Q: What does r2SCAN+U give for Ba2NiTeO6 (space group Fm-3m, cubic)?
A: The electron DOS mass mde is 0.30 mₑ, the Nc at room temperature is 4.1e+18 cm^-3, the energy difference from the first conduction band to the next with the same spin is 0.84 eV, the effective mass of holes is 2.3 mₑ, the hole density-of-states effective mass is 6.6 mₑ and the effective DOS Nv (T = 300 K) is 4.3e+20 cm^-3.

Q: What does DFT (r2SCAN) give for K2PbO2 (space group P-1)?
A: The convex hull distance ΔE_hull is 0.0 meV per atom, the cohesion energy is 3.45 eV atom⁻¹, the volumetric mass density is 4.69 g/cc and the spin-orbit-corrected formation energy per atom is -1.380 eV atom⁻¹.

Task: estimate the DFT (r2SCAN) result for Zr3Mn2In3 (space group P-62m, hexagonal).
Answer: mean Bader atomic volume of zirconium 16.7 Å^3, mean Bader atomic volume of manganese 18.7 Å^3 and mean Bader atomic volume of indium 25.1 Å^3

Task: estimate the DFT (r2SCAN) result for HfCrCo4 (space group F-43m, cubic).
Answer: average QTAIM charge of Hf 1.53 e, average QTAIM charge of Cr 0.52 e and average QTAIM charge of Co -0.51 e

Task: estimate the DFT (r2SCAN) result for La3AsO6 (space group Cmc21, orthorhombic).
Answer: c-axis hole effective mass 1.7 mₑ, hole effective mass along [010] 29 mₑ and hole effective mass along [100] 44 mₑ

Task: estimate the DFT (r2SCAN) result for Ba2Ni2As2N (space group C2/m, monoclinic).
Answer: atomic volume 21.1 Å³/atom

Q: What does DFT (r2SCAN) give for Ca2Ir3AgGe4 (space group P-4m2, tetragonal)?
A: The CIE L* is 80, the a* (CIELAB colour) is 5, the color parameter b* is 10 and the C*ab is 11.

Q: What does DFT (r2SCAN) give for LaRhIrAl5 (space group Imm2, orthorhombic)?
A: The imaginary dielectric function ε2 (interband only) at 0.5 eV is 47, the imaginary dielectric function ε2 (interband only) at 0.75 eV is 39, the imaginary dielectric function ε2 (interband only) at 1 eV is 35, the imaginary dielectric function ε2 (interband only) at 1.25 eV is 30, the imaginary dielectric function ε2 (interband only) at 1.5 eV is 21 and the imaginary dielectric function ε2 (interband only) at 2 eV is 15.

Task: estimate the DFT (r2SCAN) result for Mg2Zr5O12 (space group P-1, triclinic).
Answer: B0 184 GPa

Task: estimate the r2SCAN shifted to the HSE06 gap result for CsVP2S7 (space group C2, monoclinic).
Answer: calculated blueshift of the absorption onset from the bandgap 0.05 eV, absorption threshold for vertical transitions at α = 10 μm⁻¹ 3.59 eV, direct absorption coefficient at 589 nm 0.00 per μm and photovoltaic efficiency limit of a 0.5 μm film from direct optical transitions 6.1 %

Q: What does DFT (r2SCAN) give for Li2MnSbSe4 (space group P2/m, monoclinic)?
A: The density of states at the Fermi energy including spin-orbit interaction is 0.42 per eV per atom.

Q: What does DFT (r2SCAN) give for Ti6Ga2As (space group P-62m, hexagonal)?
A: The reflectivity for light of wavelength 450 nm is 47 %, the reflectivity for light of wavelength 550 nm is 43 %, the reflectivity for light of wavelength 633 nm is 52 % and the reflectivity for light of wavelength 650 nm is 52 %.